Calculated properties

PtCo₃V₂ in Cmmm
functional: optPBE-vdW
mean density of states in a window of roughly ±0.4 eV centred on E_F: 1.159 states/eV per atom

ScSbSe₂Te, neutral tellurium vacancy (V_Te) (next to 3 Sb) in a sheet, supercell size: 30 atoms
functional: DFT-PBEsol
remark: doubtful
E_vac − E_VBM: 4.83 eV

WN₂ (tungsten dinitride) in Fd3̄m, sulfur substituting for nitrogen (S_N), 1 of 16 replaced
functional: hybrid DFT (HSE06)
computed maximum gap around the Fermi energy: 1.438 eV
computed E_LUMO − E_HOMO: 0.000 eV

SnNi₂Y₂, (010)-oriented film, ~11 Å thick, outermost Ni replaced by Pd
functional: AM05
mean density of states in a window of roughly ±0.2 eV centred on E_F: 0.703 states/eV per atom

LaSrBaO₃ in C2/c
functional: MACE-MPA-0 (machine-learned potential)
Voigt–Reuss–Hill shear modulus: 39.81 GPa
modulus of elasticity (Hill average): 98.80 GPa
max. Γ phonon freq. (computed cell): 287.8 cm-1
energy relative to the composition-weighted average of Ba₂LaO₃ and Sr₂LaO₃ in their Immm forms: 3.532 meV per atom
Poisson's ratio from the Hill-averaged bulk and shear moduli: 0.241
longitudinal sound velocity v_l (polycrystalline): 4.457 km/s

(010) BiAgSrSe₃ surface in P2₁/m, 8.4 Å slab
functional: HISS+SOC
remark: doubtful: it includes the strain energy of another functional's geometry
surface energy γ: 0.39 J m⁻²

RbI₃ (rubidium triiodide) in Pnma, (001) facet, 14.7 Å slab
functional: mBEEF
computed direct gap E_g,dir: 2.493 eV

Sn₄MnMg in Fmmm, neutral native manganese interstitial (Mnᵢ), supercell size: 24 atoms
functional: DFT (r2SCAN)
mean density of states in a window of roughly ±0.4 eV centred on E_F: 0.449 states/eV per atom
spin polarisation in the vicinity of the Fermi level: -1.42 %
net spin magnetisation per cell: 3.617 Bohr magnetons
highest spin moment of any atom: 3.668 Bohr magnetons